First-principles data

HSE06 run on MgSb2Te3I2 (P-3m1) finished: theoretical Eg^dir = 1.12 eV
r²SCAN run on Na₄UOS₄ (I4/m) finished: theoretical bandgap energy = 0.97 eV
HSE06 run on CaHg2B6O12 (C2) finished: theoretical Eg^dir = 5.12 eV, theoretical Eg (with SOC) = 5.05 eV, ρ = 4.45 g/cm^3, decomposition energy (negative if stable) = 39 meV atom⁻¹
HSE06 run on BaHgO₂ (R3̄m) finished: theoretical bandgap energy = 4.03 eV
r²SCAN+rVV10 run on pyrite-type zinc diselenide finished: volume per atom = 20.6 Å³ per atom
r²SCAN+rVV10 run on TlBaI₃ (Pnma) finished: ρ = 5.59 g/cm^3, decomposition energy (negative if stable) = 16 meV atom⁻¹, cohesive energy = 3.32 eV per atom
DD-r²SCANH with spin-orbit coupling run on Cs₂Pb₂O₃ (R3̄m) finished: Eg^dir − Eg (DD-r2SCANH) = 0.00 eV
r²SCANh run on CuCrF₆ (R3̄) finished: theoretical Eg^dir = 1.54 eV, ρ = 4.34 g/cm^3